First-principles data

Crystal, Symmetry, Functional, Enthalpy of mixing ΔH_mix from the Imm2 end members Mg5SSe4 and Mg5STe4 [meV/atom]
monoclinic Mg5STe2Se2, #8, HSE06 hybrid DFT, 10.40